[HSE06] w-AlN, Be-Ti pair (Be_{Al}–Ti_{Al}), charge +1, spin 1/2, about Cs symmetry, nucleus: Ti with 4 N at 1.91 Å, part of the defect, 5.0 Å from the atom with the most spin: Voronoi spin population of the atom = 0.004 electrons, s contribution to the site's PAW-sphere spin magnetisation = 0.001 electrons, d-projected spin magnetization within the atom's PAW sphere = 0.004 electrons
[r2SCAN on HSE06 geometries] tetragonal HfSiO₄ [I4₁/amd], Bi at the Hf position (Bi_{Hf}), charge 0, spin 1/2, about D2d symmetry, nucleus: Si with 4 O at 1.62 to 1.63 Å, 3.67 Å from the atom with the most spin, mean of 4 alike: Voronoi spin population of the atom = 0.003 electrons
[HSE06] hexagonal La₂O₃, Al-Y pair (Al_{La}–Y_{La}), charge +1, spin 1/2, about C1 symmetry, nucleus: La with 7 O at 2.33 to 3.17 Å, 3.17 Å from the atom with the most spin (remark: a lower, rearranged state exists): Voronoi spin population of the atom = 0.000 electrons, integrated p spin density inside the atomic PAW sphere = 0.001 electrons, d-projected spin magnetization within the atom's PAW sphere = -0.001 electrons
[DD-PBE0 on HSE06 geometries] zinc-blende SiC, Al-vacancy pair (Al_{Si}–Vac_{C}), 3C polytype, charge 0, spin 1/2, about Cs symmetry, nucleus: Si with 4 C at 1.87 to 1.89 Å, 3.02 Å from the atom with the most spin, mean of 2 alike: Voronoi spin population of the atom = 0.017 electrons
[HSE06] β-Si₃N₄, O-Si pair (O_{N}–Si_{N}), charge -1, spin 1/2, on the N site with 3 Si at a mean 1.74 Å and the N site with 3 Si at a mean 1.74 Å, about C1 symmetry, nucleus: Si with 3 N at 1.75 to 1.76 Å and 1 Si at 2.19 Å, 2.86 Å from the atom with the most spin: Voronoi spin population of the atom = 0.013 electrons, s contribution to the site's PAW-sphere spin magnetisation = 0.004 electrons, integrated p spin density inside the atomic PAW sphere = 0.004 electrons, d-projected spin magnetization within the atom's PAW sphere = 0.001 electrons
[HSE06] diamond cubic Si, Ga-Te pair (Ga_{Si}–Te_{Si}), charge 0, spin 1/2, about C3v symmetry, nucleus: Si with 4 Si at 2.35 to 2.36 Å, 3.65 Å from the atom with the most spin, mean of 6 alike (remark: the cell is far too small for this state; sensitive to the k-mesh): Voronoi spin population of the atom = 0.011 electrons, s contribution to the site's PAW-sphere spin magnetisation = 0.001 electrons, d-projected spin magnetization within the atom's PAW sphere = 0.001 electrons
[HSE06] monoclinic ZrO2 [P21/c], W on Zr's site, charge -1, spin 3/2, about C1 symmetry, nucleus: W with 6 O at 2.03 to 2.23 Å, part of the defect and with the most spin: Voronoi spin population of the atom = 2.235 electrons, s contribution to the site's PAW-sphere spin magnetisation = 0.108 electrons, integrated p spin density inside the atomic PAW sphere = 0.005 electrons, d-projected spin magnetization within the atom's PAW sphere = 2.084 electrons, f-electron spin density integrated over the atomic PAW sphere = 0.002 electrons
[HSE06] alpha-Al2O3 [R-3c], C on O's site next to La on Al's site, charge -1, spin 1/2, about C1 symmetry, nucleus: La with 7 O at 2.15 to 3.03 Å and 1 C at 2.32 Å, part of the defect, 2.32 Å from the atom with the most spin: Voronoi spin population of the atom = 0.094 electrons, s contribution to the site's PAW-sphere spin magnetisation = 0.010 electrons, integrated p spin density inside the atomic PAW sphere = 0.024 electrons, d-projected spin magnetization within the atom's PAW sphere = 0.046 electrons, f-electron spin density integrated over the atomic PAW sphere = 0.018 electrons
[r2SCAN on HSE06 geometries] ZB GaAs, Co interstitial (Coᵢ), charge +1, spin 1, about Td symmetry, nucleus: Ga with 4 As at 2.45 to 2.46 Å, 8.39 Å from the atom with the most spin, mean of 24 alike: Voronoi spin population of the atom = 0.001 electrons
[r2SCAN on HSE06 geometries] cubic diamond (C), Be-Sn pair (Be_{C}–Sn_{C}), charge -1, spin 1/2, about C3v symmetry, nucleus: C with 4 C at 1.54 to 1.57 Å, 2.4 Å from the atom with the most spin, mean of 3 alike: Voronoi spin population of the atom = 0.010 electrons
[PBEsol on HSE06 geometries] HfZrO₄ [Pc], Cr at the Hf position (Cr_{Hf}), polar orthorhombic phase, Hf and Zr in alternate (001) planes, charge -2, spin 2, about C1 symmetry, nucleus: Cr with 5 O at 2.05 to 2.28 Å, part of the defect and with the most spin: Voronoi spin population of the atom = 3.603 electrons
[DD-PBE0 on HSE06 geometries] cubic GaP, Cd-Cd pair (Cd_{Ga}–Cd_{Ga}), charge -1, spin 1/2, about C2v symmetry, nucleus: P with 4 Ga at 2.35 to 2.36 Å, 6.61 Å from the atom with the most spin, mean of 4 alike: Voronoi spin population of the atom = 0.014 electrons
[PBEsol on HSE06 geometries] zinc-blende InP [F-43m], O on P's site next to O on P's site, charge +1, spin 1/2, about Cs symmetry, nucleus: In with 1 O at 2.43 Å and 2 P at 2.62 Å, with the most spin (remark: this charge is never the stable one): Voronoi spin population of the atom = 0.275 electrons
[r2SCAN on HSE06 geometries] monoclinic HfO₂, C-La pair (C_{O}–La_{Hf}), charge 0, spin 1/2, on the O site with 4 Hf at a mean 2.20 Å, about C1 symmetry, nucleus: La with 6 O at 2.24 to 2.45 Å and 1 C at 2.56 Å, part of the defect, 2.56 Å from the atom with the most spin: Voronoi spin population of the atom = 0.027 electrons
[r2SCAN on HSE06 geometries] diamond-cubic Ge [Fd3̄m], Cr on a lattice site (Cr_{Ge}), at the measured lattice, charge 0, spin 1, about Td symmetry, nucleus: Cr with 4 Ge at 2.47 to 2.48 Å, part of the defect and with the most spin (remark: may be spin-contaminated): Voronoi spin population of the atom = 3.273 electrons
[PBEsol on HSE06 geometries] zinc-blende SiGe, Mn interstitial (Mnᵢ), an ordered alloy, charge +2, spin 5/2, about Td symmetry, nucleus: Ge with 4 Si at 2.40 Å, 4.91 Å from the atom with the most spin, mean of 4 alike: Voronoi spin population of the atom = 0.025 electrons